We ran r2SCAN meta-GGA on Pd7Al3 (C2/m) and found that its average QTAIM atomic volume of Pd is 17.9 Å³ and its average QTAIM atomic volume of Al is 6.2 Å³.

When MoPd12In3 (P4/mmm) is calculated with r2SCAN meta-GGA, the average QTAIM atomic volume of Mo is 13.4 Å³, the average QTAIM atomic volume of Pd is 16.1 Å³ and the average QTAIM atomic volume of In is 14.7 Å³.

We ran r²SCAN+rVV10 on C14H8AuFeN7 (C2/m) and found that its average QTAIM atomic volume of Fe is 8.2 Å³, its average QTAIM atomic volume of Au is 31.8 Å³, its average QTAIM atomic volume of C is 10.3 Å³, its average QTAIM atomic volume of N is 14.1 Å³ and its average QTAIM atomic volume of H is 6.5 Å³.

When PtCu2Ga2 (C2/m) is calculated with r2SCAN meta-GGA, the average QTAIM atomic volume of Pt is 19.5 Å³, the average QTAIM atomic volume of Cu is 11.7 Å³ and the average QTAIM atomic volume of Ga is 12.3 Å³.

We ran r²SCAN+rVV10 on C8H20N2NiO6 (P21/c) and found that its average QTAIM atomic volume of N is 12.5 Å³, its average QTAIM atomic volume of H is 5.2 Å³, its average QTAIM atomic volume of Ni is 9.1 Å³, its average QTAIM atomic volume of C is 7.6 Å³ and its average QTAIM atomic volume of O is 15.6 Å³.

When Ti2RuZn (P4/mmm) is calculated with r2SCAN meta-GGA, the average QTAIM atomic volume of Ti is 10.3 Å³, the average QTAIM atomic volume of Ru is 20.9 Å³ and the average QTAIM atomic volume of Zn is 17.8 Å³.

When Ca2Pt4InGe3 (P-4m2) is calculated with r2SCAN meta-GGA, the average QTAIM atomic volume of Ca is 13.7 Å³, the average QTAIM atomic volume of Pt is 24.8 Å³, the average QTAIM atomic volume of In is 17.9 Å³ and the average QTAIM atomic volume of Ge is 16.7 Å³.

We ran r²SCAN+U on Co2V3W(PO4)6 (P1) and found that its average QTAIM atomic volume of Co is 10.9 Å³, its average QTAIM atomic volume of V is 7.8 Å³, its average QTAIM atomic volume of W is 9.7 Å³, its average QTAIM atomic volume of P is 2.8 Å³ and its average QTAIM atomic volume of O is 15.1 Å³.